The reaction C4H9S* → C4H8 + SH* at a full inhibitor layer of butanethiol (bound by BuSH → C4H9S* + H*; 5.1 per nm²) on clean C54-TiSi₂(001) (cell footprint 1.57 nm²) was studied in transition-state theory on rev-vdW-DF2//r2SCAN+rVV10 (remark: r2SCAN+rVV10 missed its lab check on layers' densities and losses; the slab has a lower form; with estimated vibrations), where its E_a(forward, 250 °C) in the Arrhenius rate law equals 1.53 eV, its log10 of the forward rate constant in s⁻¹ at 250 °C equals -1.1 and its log k_b (base 10, backward reaction, s⁻¹) at 250 °C equals 7.9. Within transition-state theory on r2SCAN+rVV10, the reaction C5H13O3Si* + H* → C5H14O3Si at a full inhibitor layer of trimethoxy(propyl)silane (bound by Si(nPr)(OMe)3 + H* → SiC5H13O2* + CH4O; 2.0 per nm²) on a-WO₃ with 4.1 OH/nm² (W native oxide model) (cell footprint 1.46 nm²) (remark: this method missed its lab check on layers' densities and losses; one patch of a glass that a learned potential made; the reference surface relaxed to a lower form) is found to have an E_a(forward, 250 °C) in the Arrhenius rate law of 1.89 eV, a log₁₀(A_f/s⁻¹) at 250 °C of 12.7, a log10 of the forward rate constant in s⁻¹ at 250 °C of -5.5 and a log k_b (base 10, backward reaction, s⁻¹) at 250 °C of 1.4. The reaction C8H20NSi* → CH2* + C7H18NSi* at a full inhibitor layer of butyl(dimethylamino)dimethylsilane (bound by SiMe2(nBu)(NMe2) → SiC8H20N* + ½ H2; 2.0 per nm²) on clean Mo(110) (cell footprint 1.54 nm²) was studied in transition-state theory on rev-vdW-DF2//r2SCAN+rVV10 (remark: r2SCAN+rVV10 missed its lab check on layers' densities and losses; an unconfirmed saddle; with estimated vibrations), where its E_a(forward, 250 °C) in the Arrhenius rate law equals 0.30 eV, its log10 of the forward rate constant in s⁻¹ at 250 °C equals 10.5 and its log10 of the one-way (forward) rate per site in s⁻¹ at 250 °C, with no reverse reaction equals 10.5. Within transition-state theory on optB88-vdW//r2SCAN+rVV10, the reaction C8H20NSi* → CH2* + C7H18NSi* at a full inhibitor layer of (tert-butyl)(dimethylamino)dimethylsilane (bound by SiMe2(tBu)(NMe2) → SiC8H20N* + ½ H2; 2.0 per nm²) on clean W(110) (cell footprint 1.48 nm²) (remark: r2SCAN+rVV10 missed its lab check on layers' densities and losses; with estimated vibrations) is found to have an E_a(forward, 250 °C) in the Arrhenius rate law of 0.57 eV, a log10 of the forward rate constant in s⁻¹ at 250 °C of 7.5 and a log10 of the one-way (forward) rate per site in s⁻¹ at 250 °C, with no reverse reaction of 7.5.